Formula	System	Functional	Remark	Barrier to passage of the molecule through the surface layer, measured from the gas phase [eV]
adsorbed AlCl3 on Al3Sc(111) (mixed Al/Sc termination, Br precoverage 7.7 nm⁻²)	supercell area of 1.16 nm²	r²SCAN+rVV10//rev-vdW-DF2	a rough estimate, and no saddle	0.60